Within DFT-HSE06, a (110) film of MoIr (approximately 10 Å thick, {100} in cubic notation) is found to have a calculated E_g of 0.00 eV.

Within HSE12s, SrMgAgAl2(010) surface [Imm2, no. 44] (d_slab = 4.5 Å) (remark: doubtful: it includes the strain energy of another functional's geometry) is found to have a γ_surf of 0.80 J/m^2.

The (100) surface of Sr2Cu2CoO2S2 [I4/mmm] (7.6 Å film) was studied in DFT (LDA) (remark: doubtful: it includes the strain energy of another functional's geometry), where its γ_surf equals 1.22 J/m^2.

Li incorporated on the Mg sublattice (site 2 of 4) in Mg6CuGa [Amm2, no. 38] (1 of 24 replaced) was studied in DFT-PBEsol, where its substitution energy equals -0.31 eV.

Within DFT-r2SCAN, a (001) film of CuSn2 (thickness of about 12 Å, with substitution of the outermost Sn by Sb) (remark: doubtful) is found to have a WF of 4.44 eV.

Within DFT-HSE06, neutral antisite Bi on the Tl sublattice (site 1 of 2) in ScTl2BiSe4 [P2/m, no. 10] (32 atoms per supercell) (remark: doubtful) is found to have a calculated largest energy gap near the Fermi level of 0.362 eV.

A neutral Pt vacancy in PtNiCuAl3 [P3m1] (36-atom cell, from the pure elements) was studied in DFT (LDA) (remark: doubtful: it includes the strain energy of another functional's geometry), where its E_f equals 2.47 eV.

Within DFT-HSE06, HfGeO4(100) surface [P-421m, no. 113] (d_slab = 4.6 Å) is found to have a calculated E_g of 4.58 eV.

GaAl5As4Sb2 [P3m1, no. 156] was studied in DFT-r2SCAN, where its calculated largest energy gap near the Fermi level equals 0.254 eV and its calculated energy gap between occupied and unoccupied states equals 0.254 eV.

Within r²SCAN+D3(BJ)-ATM, neutral antisite S on the Se sublattice in CdHgSSe [Pmn21, no. 31] (32 atoms per supercell, pure elements as reference) (remark: doubtful: it includes the strain energy of another functional's geometry) is found to have an E_f of -0.14 eV.

Within rev-vdW-DF2, a neutral vacant Ge site (next to 2 Ge and 2 Sn) in ordered Sn0.5Si0.125Ge0.375 [Pmm2, no. 25] (32 atoms per supercell, pure elements as reference) (remark: doubtful: it includes the strain energy of another functional's geometry) is found to have an E_f of 0.32 eV.

Ge incorporated on the As sublattice (4-fold site) in Mg4PbP2As2 [P4/mmm, no. 123] (1 of 8 replaced) was studied in DFT-r2SCAN, where its lattice parameter a equals 4.390 Å, its unit-cell edge length c equals 11.50 Å, its average distance from the dopant site to its 4 nearest neighbors equals 3.191 Å and its volumetric strain based on volume per atom equals 0.165 %.

Within DFT-HSE06, Ir3Ni(110) surface [Pmmm, no. 47] (d_slab = 4.4 Å) is found to have a calculated E_g of 0.00 eV.

Within DFT-HSE06, a neutral vacant H site (5-fold site) in GdH3 [P-3c1, no. 165] (24 atoms per supercell) is found to have a N(E) within ~0.4 eV of E_F of 0.040 states/eV per atom, a total magnetization of the cell of 42.99 Bohr magnetons and a maximum atom-resolved spin moment of 6.952 Bohr magnetons.

Within DFT-PBEsol, Bi2SbAu3F18 [Immm, no. 71] (remark: doubtful: the cell and its end members may not have kept one structure) is found to have an enthalpy of mixing ΔH_mix from the Fm-3m end members SbAuF6 and BiAuF6 of -36.85 meV atom⁻¹.

A (0001) film of V (~11 Å thick) was studied in DFT-PBEsol, where its N(E) within ~0.2 eV of E_F equals 1.538 states/eV per atom.